Calculated properties

Calculations on an N atom (bonded to H and 2 C, and to Hf of the surface; donating an H bond to O) of intact adsorbed HNMe2 on fluorinated monoclinic HfO2(001) surface with 7.6 bridging F atoms per nm² (adsorbed at a surface density of 0.95 × 10¹⁴ per cm²) with r²SCAN ΔSCF on r²SCAN+rVV10 geometries (remark: its lab check passed, but had no case like this; one of several forms of this termination; the surface is metastable, as it has a lower form) yield a N 1s BE (vs. E_vac of the adsorbate-free surface, one-point calibration to experiment) of 405.60 eV. With HSE06 ΔSCF, we obtain for an added N atom (bonded to 1 In at 2.07 Å and 3 Hf at 2.12 to 2.25 Å; 1.5 Å into the amorphous HfO2 from the interface) at an O vacancy with 2 N in place of 2 O beside it (charge +3; spin moment 1 μB; 1.0 Å into the amorphous In2O3 from the interface) in a stack of amorphous HfO2 on an amorphous In2O3 substrate (remark: atoms' shifts narrowly missed their lab check; one small model of the interface; the mean of any spin-split line; includes a wider rearrangement of the stack; an unsure alignment; atoms move off their sites; the defect has rebonded away from its first site) a N 1s core level to amorphous In2O3 VBM energy separation (calibrated to one measured peak) of 393.77 eV. Calculations on an N atom (in C4H13N2Si; bonded to 2 C and Si) of the adsorbed product of the step O-H* + SiH(NMe2)3 → O-SiH(NMe2)2* + HNMe2 on hydroxyl-covered anatase TiO2(001) with a terminal OH density of 4.7 × 10¹⁴ cm⁻² (adsorbed at a surface density of 0.78 × 10¹⁴ per cm²) with r²SCAN ΔSCF on r²SCAN+rVV10 geometries (remark: its lab check passed, but had no case like this; the real surface's full reconstruction is left out; the product may have lower forms) yield a N 1s BE (vs. E_vac of the adsorbate-free surface, one-point calibration to experiment) of 403.90 eV. Calculations on a surface N atom (bonded to 5 Ti, and to Mg of the adsorbate; 0.1 Å above the adsorbate-free surface's top heavy atom) beside intact adsorbed MgCp2 on bare, unpassivated (100) TiN (adsorbed at a surface density of 0.86 × 10¹⁴ per cm²) with PBEsol ΔSCF on r²SCAN+rVV10 geometries (remark: its lab check passed, but had no case like this; partly dissociated, with a bond stretched by over 18%) yield a N 1s binding energy (referenced to the Fermi level, calibrated to one measured line) of 397.33 eV and a N 1s binding energy shift relative to the substrate peak of -0.10 eV. Calculations on a surface N atom (bonded to 2 Si, and to Si of the adsorbate; 0.2 Å below the adsorbate-free surface's top heavy atom; N-Si 1.76 Å, N-adsorbate Si 1.70 Å) beside reacted Si2H6 (split into SiH2 (on N and Si), H (on Si) and SiH3 (on N and Si)) on clean β-Si3N4(0001) surface (adsorbed at a surface density of 0.67 × 10¹⁴ per cm²) with PBEsol ΔSCF on r²SCAN+rVV10 geometries (remark: its lab check passed, but had no case like this; the surface is metastable, as it has a lower form; other products may be lower) yield a N 1s BE (vs. E_vac of the adsorbate-free surface, one-point calibration to experiment) of 403.68 eV and a N 1s binding energy shift relative to the substrate peak of 0.87 eV. Calculations on an N atom (bonded to 2 C and Hf, and to Ni of the surface) of intact adsorbed Hf(NEtMe)4 on bare NiSi(010), in the setting Pnma, whose b is the shortest axis (coverage 0.44 per nm²) with PBEsol ΔSCF on r²SCAN+rVV10 geometries (remark: its lab check passed, but had no case like this; the thin slab distorts; the surface is metastable, as it has a lower form) yield a N 1s binding energy (referenced to the Fermi level, calibrated to one measured line) of 398.89 eV. Calculations on an N atom (in C6H14N; bonded to 2 C, and to Al of the surface) of the adsorbed product of the step SiH3(NiPr2) → SiH3* + NiPr2* on bare, unpassivated (10-10) AlN (adsorbed at a surface density of 1.08 × 10¹⁴ per cm²) with HSE06 ΔSCF on r²SCAN+rVV10 geometries (remark: its lab check passed, but had no case like this; the product may have lower forms) yield a N 1s BE (vs. E_vac of the adsorbate-free surface, one-point calibration to experiment) of 402.62 eV and a N 1s binding energy shift relative to the substrate peak of 1.50 eV. Calculations on an N atom (in C9H24HfN3; bonded to 2 C and Hf, and to Zr of the surface) of the adsorbed product of the step O-H* + Hf(NEtMe)4 → O-Hf(NEtMe)3* + HNEtMe on hydroxylated monoclinic ZrO2(-111), with 2.3 terminal OH, 2.3 bridging OH and 2.3 H2O per nm² (coverage 0.75 per nm²) with HSE06 ΔSCF on r²SCAN+rVV10 geometries (remark: its lab check passed, but had no case like this; the product may have lower forms) yield a N 1s BE (vs. E_vac of the adsorbate-free surface, one-point calibration to experiment) of 402.58 eV. With r²SCAN ΔSCF on r²SCAN+rVV10 geometries, we obtain for an N atom (in C6H14NSi; bonded to 2 C and Si) of reacted SiH3(NiPr2) (split into C6H14NSi (on Pd) and 3 × H (on Pd)) on clean Pd(111) surface (adsorbed at a surface density of 0.95 × 10¹⁴ per cm²) (remark: its lab check passed, but had no case like this; other products may be lower) a N 1s binding energy (referenced to the Fermi level, calibrated to one measured line) of 397.96 eV. With r²SCAN ΔSCF on r²SCAN+rVV10 geometries, we obtain for an N atom (in C4H12N2Ti; bonded to 2 C and Ti; one of 2 alike) of the adsorbed product of the step Ti(NMe2)3* → Ti(NMe2)2* + NMe2* (earlier: Ti(NMe2)4 dissociates at its bond to NMe2) on clean Cu(111) surface (adsorbed at a surface density of 1.14 × 10¹⁴ per cm²) (remark: its lab check passed, but had no case like this; the product may have lower forms; the hole is probably overscreened in this small cell) a N 1s binding energy (referenced to the Fermi level, calibrated to one measured line) of 398.07 eV. With r²SCAN ΔSCF on r²SCAN+rVV10 geometries, we obtain for an N atom (in a molecule with no bond to the surface; bonded to H, N and C; accepting an H bond from O, donating an H bond to O) of intact adsorbed MeNHNH2 on OH-terminated α-cristobalite SiO2(101) bearing 4.9 single Si–OH groups per square nanometer (adsorbed at a surface density of 0.61 × 10¹⁴ per cm²) (remark: its lab check passed, but had no case like this) a N 1s BE (vs. E_vac of the adsorbate-free surface, one-point calibration to experiment) of 406.29 eV. Calculations on an N atom (bonded to 2 H and C) of intact adsorbed aniline on clean Pt(111) surface (adsorbed at a surface density of 0.94 × 10¹⁴ per cm²) with RPBE ΔSCF on r²SCAN+rVV10 geometries (remark: its lab check passed, but had no case like this) yield a N 1s binding energy (referenced to the Fermi level, calibrated to one measured line) of 399.30 eV.